Calculated properties

Compound	Space group	Case	Theory	Remark	Result
hexagonal scandium rhodium arsenide (Sc₆RhAs₂)	P-62m, #189	(10-10) slab, thickness t = 19.0 Å	rev-vdW-DF2	-	density of states within about 0.2 eV of the Fermi energy 1.220 states/eV per atom
orthorhombic calcium vanadium nitride (Ca₃VN₃)	Cmcm, #63	(001) slab, thickness t = 5.0 Å	HSE06	-	average nearest-neighbor distance 2.052 angstrom; slab thickness between the outermost nuclei 2.599 angstrom; shortest nearest-neighbor distance 1.805 angstrom
monoclinic Al₅GaAs₃Sb₃	Pm, #6	neutral Sb monovacancy (site 3 of 3), 24-atom cell, chemical potentials of the pure elements	WC	doubtful: it includes the strain energy of another functional's geometry	defect formation enthalpy ΔH_f 3.19 eV
orthorhombic PdAu₂Al₆ intermetallic	Immm, #71	(100) slab, thickness t = 6.3 Å	SG4	-	electron work function 4.55 eV